Computed values

Sr3O2(AsO4) (Cmc21) by r2SCAN meta-GGA => dNN(As–O) 1.69 Å, dNN(Sr–O) 2.37 Å
CsK2Fe3(P2O7)2Cl (P-1, no. 2) by r2SCAN+U => dNN(P–O) 1.49 Å, dNN(Fe–O) 2.00 Å, dNN(Fe–Cl) 2.67 Å, dNN(K–O) 2.70 Å, dNN(Cs–O) 3.18 Å
La2CoPd (Amm2, no. 38) by r2SCAN meta-GGA => dNN(La–Co) 2.90 Å, dNN(Co–Pd) 2.91 Å, dNN(La–Pd) 3.01 Å
Sr2CuGe3 (Fmmm) by r2SCAN meta-GGA => dNN(Cu–Ge) 2.37 Å, dNN(Sr–Ge) 3.35 Å